Computed values

Crystal	Symmetry	System	Method	Result
tetragonal samarium oxide bromide (SmOBr)	#129	for T = 300 K	r2SCAN+rVV10	lattice thermal conductivity within one 100 nm grain (a) 7.1 W/(m K); lattice thermal conductivity within one 100 nm grain (b) 7.1 W/(m K); lattice thermal conductivity within one 100 nm grain (c) 1.2 W/(m K)
BaGeN2	Cmce	at 300 K	r2SCAN	frequency below which heat is carried (50%) 54 cm-1; frequency below which heat is carried (90%) 309 cm-1
orthorhombic copper zinc silicon selenide	-	for T = 600 K	r2SCAN	frequency below which heat is carried (50%) 31 cm-1; frequency below which heat is carried (90%) 61 cm-1
tetragonal Cu2 La1 O2 Te2 Y1	#99	holes	HSE06+SOC	Seebeck coefficient at 300 K (doping 1e+18 per cm³) 416 μV/K; Seebeck coefficient at 300 K (doping 1e+19 per cm³) 228 μV/K; Seebeck coefficient at 300 K (doping 1e+20 per cm³) 99 μV/K; Seebeck coefficient at 300 K (doping 1e+21 per cm³) 42 μV/K
trigonal Ge2 La6 Ni1 S14	#143	for T = 300 K	r2SCAN	lattice thermal conductivity within one 100 nm grain (a) 0.98 W/(m K); lattice thermal conductivity within one 100 nm grain (b) 0.98 W/(m K); lattice thermal conductivity within one 100 nm grain (c) 1.3 W/(m K)
delafossite copper(I) gallium oxide	#166	Ga 2p3/2 core level	HSE06	binding energy from the valence band top 1113.62 eV
monoclinic Ge1 O5 Sn3	#4	-	r2SCAN+SOC	undoped conductivity over relaxation time (best conducting, 900 K) 7.7e-05 ×10¹⁸ per Ω m s; undoped conductivity over relaxation time (second, 900 K) 5.8e-05 ×10¹⁸ per Ω m s; undoped conductivity over relaxation time (third, 900 K) 4.6e-05 ×10¹⁸ per Ω m s
cubic O8 Sr6 Zr1	#225	for T = 300 K	r2SCAN	frequency below which heat is carried (50%) 52 cm-1; frequency below which heat is carried (90%) 152 cm-1